Simulation summary

double perovskite AgAuCl₆Cs₂ (I4/mmm), ε = +2.4% along [001], all other strain components zero / rSCAN / hole mass (harmonic mean over directions) 0.380 m_e